Simulation summary

## GaInSSe2 in Cc
SevenNet-0+D3(BJ) (machine-learned potential) results
volume: 25 Å³ per atom

## TiMnSn2O8 in Immm
MS-B86bl results
net moment: 0.2 μB per atom

## PtTiSSe3 in Pm
HSE12s results
theoretical smallest direct gap: 1.095 eV

## Ba3Sb2O8 in R-3m, (0001) biaxial strain, ε = -2.4%
r2SCAN+rVV10 results
volume: 17 Å³ per atom

## Pd5Fe in P-62m
DFT-r2SCAN results
spin polarisation near the Fermi level: -52.81 %
largest spin moment on one atom: 3.613 μB

## Bi2Mg2Ba in I4/mmm
PET-MAD-S 1.6 (machine-learned potential) results
bulk modulus: 31 GPa

## K4OBrI in I4mm
DFT-PBEsol results
remark: doubtful
mean electronic relative permittivity: 2.910
long-wavelength refractive index (mean over directions): 1.706

## Te2O3F2 in P-1, (001) biaxial strain, ε = +1%
HSE06+D3(BJ) results
lowest optical phonon at the zone centre (negative if imaginary): 77.01 cm⁻¹

## BiLi2Cs in Pmmn
r2SCAN+rVV10 results
remark: doubtful: it includes the strain energy of another functional's geometry
energy of formation: -0.6 eV per atom

## NbTaAu3Ag3S8 in C222
AM05 results
volume: 26 Å³ per atom

## KNa2H3 in Immm
r2SCAN+D3(BJ) results
volume: 17 Å³ per atom

## Ga3Ir2Ti3 in P-62m
DFT-HSE06 results
density of states within about 0.4 eV of the Fermi level: 0.243 states/eV per atom

## bismuth(III) sulfide in R-3c
r2SCAN+D4 results
lowest optical phonon at the zone centre (negative if imaginary): 42.34 cm⁻¹
mean electronic relative permittivity: 11.82
long-wavelength refractive index (mean over directions): 3.438
experimental value: Bi2S3 (orthorhombic, Pnma): electronic permittivity = 10.9

## Re4S4TeSe3 in R3m
DFT-PBEsol results
bulk modulus: 92 GPa

## IrAgSrGe2 in I-4m2
vdW-DF-cx results
remark: doubtful: it includes the strain energy of another functional's geometry
energy of formation: -0.4 eV per atom

## SnHfTe4 in I-4
DFT (LDA) results
theoretical smallest direct gap: 0.523 eV